crystal; case; method; remark; result
gaseous Mn(NH2)(CO)3⁻; doublet, anion of: amidotricarbonylmanganese; ωB97X-D3(BJ); -; "charge on the Mn atom from Hirshfeld population analysis (HPA) -0.04 e; net charge on the amido ligand from Hirshfeld population analysis -0.26 e; minimum Hirshfeld fragment charge of one carbonyl ligand -0.24 e; maximum Hirshfeld ligand charge q_max(CO) -0.23 e; spin population (Hirshfeld) of the manganese atom 0.89; Hirshfeld spin population of the amido group 0.03"
gaseous MnCp(C2Me2)(CO)⁻; quartet, anion of: (2-butyne)(carbonyl)(cyclopentadienyl)manganese; ωB97X-D3(BJ); a ground state's spin is unsure; "charge on the Mn atom from Hirshfeld population analysis (HPA) 0.16 e; sum of Hirshfeld atomic charges over the C5H5 ligand -0.51 e; Hirshfeld charge on the 2-butyne ligand -0.38 e; Hirshfeld charge on the CO ligand -0.27 e; spin population (Hirshfeld) of the manganese atom 3.19; Hirshfeld spin population on the Cp ligand 0.18"